Simulation summary

* Mo2SeS3, sheet: RPBE (remark: doubtful: it includes the strain energy of another functional's geometry) energy of formation -0.75 eV/atom
* K2HgO2 [No. 139]: SevenNet-l3i5 (machine-learned potential) energy of formation -1.09 eV/atom
* InGaN2 [No. 122]: PBEsol (remark: doubtful: it includes the strain energy of another functional's geometry) energy of formation -0.41 eV/atom
* Pd2As3P [P1]: WC (remark: doubtful: it includes the strain energy of another functional's geometry) energy of formation -0.31 eV/atom
* LaY [No. 194]: PET-OMAD-S (machine-learned potential) energy of formation 0.09 eV/atom
* Hf2Pt2Se3S5, sheet: PBEsol energy of formation -0.94 eV/atom
* Nb4TaN5 [No. 38]: r2SCAN (remark: doubtful: it includes the strain energy of another functional's geometry) energy of formation -1.38 eV/atom
* wurtzite ZnTe: PBEsol energy of formation -0.40 eV/atom; vs experiment: ZnTe (F-43m): formation enthalpy = -119.3 kJ/mol (298 K)
* WMoO6 [No. 38], 2D sheet, layer count 1: PBE (remark: doubtful: it includes the strain energy of another functional's geometry) energy of formation -1.99 eV/atom
* Fe2P2S3Se3 [No. 8]: rVV10 energy of formation -0.19 eV/atom
* In2AlAs3 [No. 119]: PBE energy of formation -0.31 eV/atom
* SnPbGe2 [No. 31]: SevenNet-l3i5 (machine-learned potential) energy of formation 0.11 eV/atom
* Sn2SSe [No. 11], 2D sheet, layer count 1: rev-vdW-DF2 energy of formation -0.47 eV/atom
* NbMoAl10 [No. 148]: PET-OMat-S (machine-learned potential) energy of formation -0.23 eV/atom
* CdCuAl4O8 [F-43m]: MACE-MPA-0 (machine-learned potential) energy of formation -2.49 eV/atom
* In3PAsSb [No. 44]: MACE-MPA-0 (machine-learned potential) energy of formation -0.18 eV/atom